Formula & Case & Theory & Remark & NQCC C_Q for ¹⁷O [MHz] & EFG asymmetry parameter η \\
\hline
low-density amorphous structure of InGaZnO4 at 5.53 grams per cubic centimetre & O atom (bonded to 2 In and 2 Zn; 3.02 Å from the defect) at an O vacancy holding one H (charge +1; as H on metal; the missing O was bonded to 1 In and 2 Ga; nearest metals Ga at 1.7 Å, In at 2.2 Å, Ga at 2.5 Å, Zn at 3.0 Å and Ga at 3.5 Å) & DFT (r2SCAN) & such values missed their lab check; a learned potential made the glass & -4.36 & 0.31 \\